Calculated properties

Formula & Symmetry & Case & Theory & Calculated band gap [eV] \\
\hline
Mg6Te5Se & C2/m & -1.2% uniaxial strain along [010] & TPSSh & 1.20 \\
C7H8Se & P21 & - & HSE06+D3(BJ) & 4.20 \\